At the DFT (r2SCAN) level, ScRhSi (space group Pnma, #62) shows a formation enthalpy of -1.17 eV per atom.